Computed values

Calculations on S-site Cl (site 1 of 4) in Hf3Zr2S8Te2 (P-3m1) (1 in 32) with rVV10 yield a substitution energy of -0.1 eV.
With MS-B86bl, we obtain for Ru-site Pt in TiRu4Al3 (I4/mmm) (1 in 16) (remark: doubtful: it includes the strain energy of another functional's geometry) a substitution energy of -1.5 eV.
With MACE-MPA-0 (machine-learned potential), we obtain for I-site Br (1-fold site) in AgTl2I3 (R-3) (1 in 18) a substitution energy of -0.3 eV.
With HSE06, we obtain for Sr-site Ba (next to 6 Au and 12 Pd) in Sr2Pd5Au5 (Pmmm) (1 in 4) (remark: doubtful: it includes the strain energy of another functional's geometry) a substitution energy of -0.1 eV.
With MACE-MPA-0 (machine-learned potential), we obtain for Ga-site Ca in wolframite-type GaTaO4 (1 in 4) a substitution energy of -1.2 eV.
With OFR2, we obtain for Zn-site Mn in zinc-blende ZnTe (1 in 16) (remark: doubtful: it includes the strain energy of another functional's geometry) a substitution energy of 0.6 eV.
With r2SCAN+rVV10, we obtain for B-site C (9-fold site) in Fe3B4 (Immm) (1 in 20) (remark: doubtful: it includes the strain energy of another functional's geometry) a substitution energy of 1.9 eV.
With r2SCAN+rVV10, we obtain for Ni-site Cu (3-fold site) in Ti4NbNi3Ge4 (Pm) (1 in 6) a substitution energy of 0.5 eV.